Calculated properties

| formula | system | theory | remark | reaction free energy at 25 °C [kJ mol⁻¹] |
|---|---|---|---|---|
| step Si(OH)3(N(CH3)2) + H2O → CH3(NHCH3) + Si(OH)4 in aqueous medium | undissociated molecules at 1 mol/L in pure water, no explicit solvent | DLPNO-CCSD(T)/CBS//B3LYP-D4 plus ωB97M-V/SMD solvation | checked against only a few measurements | -62.4 |
| the aqueous reaction CH3C(O)OOH + Ge(GeH3)4 → CH3COOH + Ge(GeH3)3(OGeH3) | undissociated molecules at 1 mol/L in pure water, no explicit solvent | PBE0-D3(BJ)/SMD//B3LYP-D4 | checked against only a few measurements | -313.3 |